Computed values

amorphous InGaZnO4, O atom (bonded to 2 In, 1 Ga and 1 Zn; 2.90 Å from the defect) at interstitial H (charge -1; as H on metal; nearest metals Zn at 1.7 Å, In at 1.8 Å, Ga at 2.9 Å, Zn at 3.0 Å and In at 3.2 Å) | r2SCAN (remark: such values missed their lab check; a learned potential made the glass; usually not the lowest form at this charge; includes a lasting rearrangement of the glass) | ¹⁷O NMR quadrupolar coupling parameter C_Q: -2.56 MHz | quadrupolar asymmetry: 0.39